| Crystal | Functional | Remark | Calculated band gap including tail states [eV] |
|---|---|---|---|
| amorphous Si$_{0.44}$Ta$_{0.4}$La$_{0.16}$O$_x$N$_y$ (N/(N+O) = 0.09) | HSE06 | a learned potential made the glass | 4.323 |
| amorphous Al$_{0.65}$Sc$_{0.22}$La$_{0.13}$O$_{1.5}$ | HSE06 | a learned potential made the glass | 5.359 |
| amorphous Si$_{0.69}$Ta$_{0.21}$Al$_{0.1}$O$_x$N$_y$ (N/(N+O) = 0.2) | HSE06 | a learned potential made the glass | 3.824 |
| amorphous Si91Ti9 oxynitride with 12% N | HSE06 | a learned potential made the glass | 3.867 |
| amorphous La$_{0.45}$Si$_{0.35}$Sc$_{0.2}$O$_{1.675}$ | HSE06 | a learned potential made the glass | 5.662 |
| amorphous Si70Mg30 oxynitride with 24% N | HSE06 | a learned potential made the glass | 4.458 |
| amorphous Si95Ta5 oxide | HSE06 | a learned potential made the glass | 6.127 |
| amorphous La49Si45Ti6 oxide | HSE06 | a learned potential made the glass | 5.292 |
| amorphous Si$_{0.66}$Al$_{0.26}$Ta$_{0.08}$O$_x$N$_y$ (N/(N+O) = 0.35) | HSE06 | a learned potential made the glass | 3.929 |
| amorphous Si$_{0.93}$Al$_{0.07}$O$_x$N$_y$ (N/(N+O) = 0.06) | r2SCAN | a learned potential made the glass | 4.667 |
| amorphous Si90Sc10 oxide | HSE06 | a learned potential made the glass | 5.983 |
| amorphous Si53Al41Ti6 oxynitride with 26% N | r2SCAN | a learned potential made the glass | 2.372 |
| amorphous La$_{0.51}$Si$_{0.49}$O$_{1.745}$ | HSE06 | a learned potential made the glass | 5.712 |
| amorphous Si66Y19Al15 oxide | HSE06 | a learned potential made the glass | 5.863 |
| amorphous Si$_{0.7}$Y$_{0.24}$Ta$_{0.06}$O$_{1.91}$ | HSE06 | a learned potential made the glass | 5.697 |
| amorphous Si76La18Y6 oxide | HSE06 | a learned potential made the glass | 5.759 |
| amorphous Si$_{0.64}$Al$_{0.36}$O$_x$N$_y$ (N/(N+O) = 0.13) | HSE06 | a learned potential made the glass | 4.911 |
| amorphous Si$_{0.57}$Sc$_{0.23}$Y$_{0.2}$O$_x$N$_y$ (N/(N+O) = 0.29) | HSE06 | a learned potential made the glass | 4.533 |
| amorphous Si$_{0.61}$Ta$_{0.32}$Al$_{0.07}$O$_x$N$_y$ (N/(N+O) = 0.32) | HSE06 | a learned potential made the glass | 3.354 |
| amorphous Si$_{0.39}$Y$_{0.34}$Al$_{0.27}$O$_x$N$_y$ (N/(N+O) = 0.39) | HSE06 | a learned potential made the glass | 4.233 |